DFT results

At the HSE06 level, a hydrogen interstitial defect complexed with a hydrogen interstitial defect in baddeleyite (O$_2$Zr) (charge -1, spin 1/2, about C1 symmetry, nucleus: Zr with 7 O at 2.06 to 2.28 Å, 3.32 Å from the atom with the most spin) (remark: not checked against measurements; this charge is never the stable one) shows a ⁹¹Zr quadrupole coupling constant C$_Q$ of -21.8 MHz and an EFG asymmetry parameter η of 0.03.